Calculated properties

Calculations on the (100) surface of TiTa2Nb2N5 (C2/m) (3.5 Å film) with GGA-PBE yield a work function of 3.43 eV.